| crystal | symmetry | theory | energy relative to the P2/m ordering [meV/atom] |
|---|---|---|---|
| monoclinic ordered SnS1.5Se0.5 | P21/m | PBE+D3(BJ) | -1.197 |